Simulation summary

[r2SCAN] B4 zinc oxide, S–vacancy complex (S_O–V_O), net charge 0 e: q_Bader(Zn) for one atom 3.7 Å from the defect center = 1.20 e, q_Bader(O) for one atom 3.9 Å from the defect center = -1.27 e, q_Bader(O) for one atom 4.1 Å from the defect center = -1.27 e, q_Bader(O) for one atom 4.2 Å from the defect center = -1.27 e, mean QTAIM charge q(O) of 2 atoms 4.5 Å from the centre of the defect = -1.27 e